First-principles data

With DD-PBE0 on r2SCAN geometries, we obtain for an additional nickel atom in the amorphous Si<sub>2</sub>N<sub>2</sub>O matrix (charge +2, Fermi level at mid-gap, mean over cells' lowest sites) (remark: not checked against measurements; a learned potential made the glass; the guest binds to a flaw of the glass in some cells) a solution energy (against a free Ni atom) of -0.94 eV.

With RPBE on rescaled r2SCAN geometries, we obtain for F<sub>i</sub> in tungsten carbide [P-6m2] (most stable site, F next to 3 W and 6 C, F taken from HF with release of H2) (remark: not checked against measurements) a solution energy (without zero-point energy) of 5.74 eV and a solution energy (with zero-point energy from r2SCAN) of 5.76 eV.